crystal	symmetry	case	theory	remark	result
rhombohedral Mo6ThSe8	No. 148	(11-20) surface	r²SCAN+rVV10	-	ionization potential 5.23 eV
tetragonal ZnCuSe2	No. 115	-	DFT (r2SCAN)	-	average volume per atom 21.4 A^3/atom
orthorhombic ZrHfSb	No. 62	(2 1 0) surface	DFT (r2SCAN)	-	surface formation energy 1.40 J/m^2
cubic Al5Co4Fe4Si3	No. 215	-	DFT (r2SCAN)	-	E_form -0.41 eV/atom
orthorhombic Sn2In3Au3Pt2Zr5	No. 44	-	r²SCAN, on the structure from HSEsol, of the electrons alone, at long wavelengths	-	n_r2SCAN 4.233; optical birefringence from the r2SCAN functional 0.018
tetragonal BeMgO2	No. 122	temperature: 300	Boltzmann equation in r²SCAN	-	directionally averaged lattice thermal conductivity κL at 300 K from the r2SCAN phonon BTE 33.05 W/(m K); lattice thermal conductivity along the least conductive direction at 300 K (r2SCAN) 30.0 W/(m K); max/min LTC anisotropy at 300 K (DFT-r2SCAN + BTE) 1.15; average phonon linewidth-to-frequency ratio at 300 K from the Boltzmann transport equation with r2SCAN 0.59 %; ratio of coherence conductivity κc to total lattice thermal conductivity κL at 300 K (BTE with the r2SCAN functional) 1.39 %
tetragonal V3Cu2AgSr2O12	No. 88	temperature: 400	r²SCAN+U	without scattering by spins	r2SCAN+U Boltzmann-transport lattice thermal conductivity κl along the highest-κ direction at 400 K 1.12 W/(m K); average κL at 400 K without isotope scattering (r2SCAN+U, phonon BTE) 1.05 W/(m K); a-axis lattice thermal conductivity κ_lat at 400 K (r2SCAN+U, phonon BTE) 1.12 W/(m K); lattice thermal conductivity along the b axis at 400 K (BTE, r2SCAN+U) 1.12 W/(m K); κL along c at 400 K (r2SCAN+U, phonon BTE) 0.91 W/(m K)
orthorhombic Ti4GeN2	No. 63	-	DFT (r2SCAN)	-	E_form -1.41 eV/atom